Computed values

Calculations on bcc W(110) with one adsorbed W atom per cell (114 Å² surface supercell) with r²SCAN yield a mean W-W bond length between added atoms and the substrate of 2.61 Å.